1. Ag$_{4}$CdSr(11$\bar{2}$0) slab (No. 187): PBEsol surface energy 0.88 J/m²
2. dimorphite (As4S3) (Pnma): r2SCAN+D4 density 3.49 g/cm³, energy above competing phases 13 meV/atom [experiment: density 3.58 g/cm³ (dimorphite (II), natural mineral)]
3. pyrite-type nickel diselenide: r2SCAN magnetisation 0.00 T, lead of parallel spins over the best other order -122 meV per magnetic atom
4. HfN$_{4}$Y$_{4}$ (No. 87): r2SCAN shear modulus 88 GPa, Young's modulus 219 GPa
5. AgScO2 (P63/mmc), temperature: 300, bands: hse06, carriers: holes, doping: 19: phonons at Γ and the response to a field (r2SCAN) static permittivity, as AMSET was given it 12.2, polar phonon's effective energy 72 meV
6. AlSe$_{6}$Y$_{3}$ (No. 36): r2SCAN density 4.88 g/cm³, energy above competing phases 12 meV/atom, cohesive energy 5.00 eV/atom
7. Sc2O (I41/amd): r2SCAN+rVV10, for the best-conducting or the mean polarisation (remark: above a zero of ε1 at 1.83 eV that is too damped to count) energy of the lowest plasmon for the best-conducting or the mean polarisation 7.54 eV
8. W$_{2}$N (ditungsten nitride) (No. 194): r2SCAN density 17.44 g/cm³, energy above competing phases 72 meV/atom, cohesive energy 7.16 eV/atom, states at Fermi level 0.53 per eV per atom [experiment: W2N (cubic, Fm-3m): density 17.7 g/cm³]